Ca3CuPd, (010) thin film, roughly 8 angstroms thick, using the ordered phase's crystallographic axes, outermost calcium atoms replaced by strontium by WC -> calculated Eg 0.00 eV
Ti5Au2Al (I4/mmm) by DFT-r2SCAN -> calculated Eg 0.00 eV
InGa3N2As2 (Cm) by HSE03 -> calculated Eg 0.00 eV
LaScPd2Ga2, (10-10) film, about 12 Å thick, with Al for the outermost Ga by HISS -> calculated Eg 0.00 eV
CoPt2W (I4/mmm) by PBEsol+DMFT -> calculated Eg 0.00 eV
IrV5 (Cmmm) by r2SCAN+rVV10 -> calculated Eg 0.00 eV
FeCo5 (Cmmm), (010) surface, 5.3 Å film by PBEsol+DMFT -> calculated Eg 0.00 eV
(100) HfO4W surface (Cmmm), 13.5 Å thick film by DFT-r2SCAN -> calculated Eg 0.00 eV